First-principles data

## CdSnSb$_{2}$ in R3m, rhombohedral
SevenNet-l3i5 (machine-learned potential) results
C44: 4.90 GPa

## ordered CdS$_{0.75}$Te$_{0.25}$ in P3m1, trigonal
MACE-MPA-0 (machine-learned potential) results
C44: 12.15 GPa
Poisson's ratio (Voigt–Reuss–Hill average): 0.359
longitudinal acoustic velocity (polycrystalline average): 3.564 km s⁻¹
v$_{t}$ (polycrystal): 1.672 km s⁻¹
elastic Debye temperature θ$_{D}$: 182.9 K